Calculated properties

Q: What does HSE06+SOC give for Si0.09375Ge0.90625/GaAs0.75Sb0.25 on GaAs(110) (remark: this method failed a lab check: barrier for electrons)?
A: The conduction-band offset (second layer minus the first layer) is 0.0670 eV.

Task: estimate the r2SCAN+rVV10 result for Pm-3m BaNbO3(110) on Im-3m V(110), fit 2.
Answer: work per unit area to separate the interface into two free surfaces 2.85 J m-2, minimum interfacial distance 1.89 Å and Φ(film) − Φ(substrate) -2.25 eV

Task: estimate the r2SCAN+rVV10 with HSE06 band edges result for gallium selenide/WSSe bilayer (remark: this method failed a lab check: barrier for holes).
Answer: valence-band offset (bottom layer minus the top layer) 1.11 eV

Task: estimate the r2SCAN+rVV10 with HSE06 band edges result for orthorhombic red lead (100) deposited on orthorhombic SrGd2O4(001), coincidence cell 2 (remark: 4f levels left out).
Answer: valence-band offset (film minus the substrate) 0.772 eV and conduction-band offset (film minus the substrate) -2.57 eV

Q: What does r2SCAN+rVV10 with HSE06 band edges give for a tetragonal Pd4Se(001) contact on cubic magnesium sulfide (100) (remark: this method failed a lab check: a barrier's change between two metals on one substrate)?
A: The barrier height ΦBn is 2.00 eV and the barrier height ΦBp is 1.84 eV.

Q: What does r2SCAN+rVV10 with HSE06 band edges give for Fm-3m MgO(100) on P63mc InN(11-20)?
A: The valence-band offset (film minus the substrate) is -0.943 eV and the conduction-band offset (film minus the substrate) is 5.07 eV.
In experiments on the interface of MgO with InN, the valence band offset is 1.59 eV (in size, MgO(111) on InN, photoemission) and the conduction band offset is 5.54 eV (in size, MgO(111) on InN, photoemission).

Q: What does r²SCAN give for Nb9Zn3Ga2C4 [P-6m2]?
A: The magnetization M is 0.00 μ_B/atom.

Task: estimate the r2SCAN+rVV10 result for Fm-3m NaI(100) on P42/mnm SnO2(100).
Answer: work per unit area to separate the interface into two free surfaces 0.268 J m-2, minimum interfacial distance 2.50 Å and interfacial dipole shift -0.306 eV

Q: What does r²SCAN give for La2ZrO5 [Pnma]?
A: The K0 is 144 GPa.

Task: estimate the r2SCAN+rVV10 with HSE06 band edges result for a hexagonal tungsten mononitride (10-10) contact on rhombohedral alumina(11-23), coincidence cell 4 (remark: this method failed a lab check: a barrier's change between two metals on one substrate).
Answer: barrier height ΦBn 6.39 eV and barrier height ΦBp 1.80 eV

Task: estimate the r2SCAN+rVV10 with HSE06 band edges result for PtTeSe on WS2.
Answer: conduction-band offset (top layer minus the bottom layer) -0.706 eV

Q: What does r2SCAN+rVV10 give for hexagonal vanadium aluminum carbide (0001) on top of tetragonal zinc fluoride (100), coincidence cell 2 (remark: this method failed a lab check: work of separation)?
A: The work per unit area to separate the interface into two free surfaces is 2.45 J m-2.